Formula & Symmetry & Case & Method & Remark & Result \\
\hline
Rb2CuAgZn2Se4 & C2/m & - & r2SCAN+D3(BJ)-ATM & - & mean atomic volume 26.2 Å^3/atom \\
HfMoSn & I4mm & - & PET-OMat-S (machine-learned potential) & - & elastic modulus C$_{44}$ 83.57 GPa; polycrystalline Poisson's ratio ν (Hill average) 0.274; speed of sound (longitudinal, polycrystalline) 4.671 km s⁻¹; polycrystalline shear wave velocity 2.607 km s⁻¹; Debye temperature derived from elastic moduli 321.5 K \\
tetragonal Nb-Pt compound Nb$_{2}$Pt & I4/mcm, No. 140 & - & HSE06 & - & lowest q = 0 optical phonon frequency ν$_{opt}$ (minus sign if imaginary) 97.40 cm^-1 \\
BaZnAuGa2 & Imm2 & on the lattice of BaMgAuGa2 & HSE06 & - & calculated energy gap 0.00 eV \\
rhombohedral sodium scandium copper chloride (NaScCu$_{2}$Cl$_{6}$) & R-3, No. 148 & - & PBEsol & - & average high-frequency dielectric constant 4.055; long-wavelength index of refraction (isotropic average) 2.014 \\
rhombohedral In-Al compound InAl$_{2}$ & R-3m, No. 166 & - & LDA & - & formation energy 0.25 eV per atom \\
tetragonal ordered Ga$_{0.2}$Al$_{0.8}$P & I-4m2, No. 119 & - & PBEsol & - & elastic modulus C$_{13}$ 65.15 GPa; elastic modulus C$_{33}$ 129.0 GPa; elastic modulus C$_{44}$ 60.57 GPa; polycrystalline Poisson's ratio ν (Hill average) 0.270; H$_{V}$ (empirical estimate) 7.093 GPa; speed of sound (longitudinal, polycrystalline) 7.423 km s⁻¹ \\
orthorhombic ordered GaP$_{0.25}$Sb$_{0.75}$ & Amm2, No. 38 & - & PBEsol & without LO-TO splitting & highest-frequency Γ mode without LO–TO splitting 311 cm^-1 \\
rhombohedral ruthenium aluminum chloride (RuAlCl$_{6}$) & R-3m, No. 166 & +1% uniaxial strain parallel to [0001] & sX-LDA & not the ground state & largest local magnetic moment (spin contribution) 0.983 Bohr magnetons \\
trigonal ordered Sn$_{0.375}$Ge$_{0.25}$Si$_{0.375}$ & P3m1, No. 156 & under 2 GPa pressure & HISS & - & calculated energy gap 0.00 eV \\
cubic Ti-Mn-Rh-Sn compound TiMnRhSn & F-43m, No. 216 & - & r2SCAN & - & length of lattice vector a 6.173 Å; mass per unit volume 9.160 g/cc; mean nearest-neighbour (NN) spacing 2.673 Å \\
tetragonal Y$_{4}$P$_{3}$Se & I4/mmm, No. 139 & - & r2SCAN & - & phonon-limited basal-plane resistivity at room temperature 15.60 μΩ·cm; phonon contribution to the c-axis resistivity at room temperature 17.60 μΩ·cm; λ$_{e}$-ph 0.184; mean free path of electrons at room temperature 16.49 nm \\
hexagonal V$_{2}$NSb & P6$_{3}$/mmc, No. 194 & - & HISS+SOC & - & mean atomic volume 13.3 Å^3/atom \\
orthorhombic Sc-Zn-Ga-Al compound ScZnGaAl & Pmmm, No. 47 & - & mBEEF & - & calculated energy gap 0.00 eV \\
tetragonal strontium aluminum bismuth oxide (Sr$_{2}$AlBiO$_{6}$) & I4/m, No. 87 & - & LDA+U & - & m$_{e}$* 0.38 m_0 \\
FeAsSiO & P4mm & - & PBEsol+SOC & not the ground state & net magnetization 0.00 μ_B/atom \\
tetragonal HfCuGeSi & P4/nmm, No. 129 & - & HSEsol & - & D(E) averaged from about 0.2 eV below to about 0.2 eV above E$_{F}$ 0.303 states/eV per atom \\
rhombohedral Tl$_{3}$VSeS$_{3}$ & R3m, No. 160 & - & HSE06 & - & mean atomic volume 28.5 Å^3/atom \\
tetragonal Ti-Ru-Pd compound Ti$_{4}$RuPd & P4/mmm, No. 123 & -1% isotropic strain within the (001) plane & HISS & without LO-TO splitting & highest-frequency Γ mode without LO–TO splitting 360 cm^-1 \\
tetragonal AlAsO$_{4}$ & I-4, No. 82 & - & WC & - & calculated energy gap 4.73 eV \\
orthorhombic Mg$_{2}$Zn$_{2}$STe$_{3}$ & Pmm2, No. 25 & - & PET-MAD-S 1.6 (machine-learned potential) & - & mean atomic volume 28.3 Å^3/atom \\
CaMg3Se4 & Cm & at 2 GPa & HSEsol & - & calculated energy gap 2.72 eV \\
Si3Ge & Fm-3m & on the lattice of Ga3Ge & HSE03 & - & calculated energy gap 0.00 eV \\
ScAlN2 & P3m1 & -1.6% biaxial strain in the (0001) plane & HSE06+BSE & - & BSE refractive index at 589 nm 2.501 \\